antifluorite Rb2Te (Fm-3m) was studied in r2SCAN+D3(BJ), where its B0 equals 13 GPa.

L12 MnPt3 (no spin) was studied in revPBE, where its theoretical E_gap equals 0.00 eV.

Within PBEsol, zirconia (Ccce) (on the lattice of TiO2) is found to have a theoretical E_gap of 3.81 eV. In experiments on ZrO2 (phase not stated), the band gap is 5.8 eV (gate oxide).

Ge2SbScTe5 (P3m1) (on the lattice of Ge2SbGaTe5) was studied in HSEsol (remark: doubtful: the step to a band edge, which was taken from another method's bands, may not hold here), where its theoretical lowest direct band-gap energy E_dir equals 0.507 eV.